Simulation summary

1. InGaZnO₄ in the amorphous phase, O atom (neighbours Ga at 1.98 Å (which has 4 O), In at 2.10 Å (5 O), Zn at 2.14 Å (4 O), In at 2.18 Å (5 O); 2.45 Å from the defect) at interstitial H (charge -1; as H on metal; nearest metals Zn at 1.7 Å, Ga at 1.8 Å, Zn at 2.7 Å, Ga at 2.9 Å and Zn at 3.0 Å): DFT-r2SCAN (remark: not checked against measurements; a learned potential made the glass; usually not the lowest form at this charge; without the cell's charged background, about 0.2 eV higher per unit of positive charge; with the core hole its sign may differ) initial-state O 1s binding-energy shift (relative to its element's mean in the defect-free film) 0.06 eV, initial-state O 1s binding-energy shift (relative to the same atom without the defect) -0.71 eV